Computed values

Formula, Space group, Theory, Energy of formation [eV/atom]
AuAlS2, I-42d, GGA-PBEsol, -0.6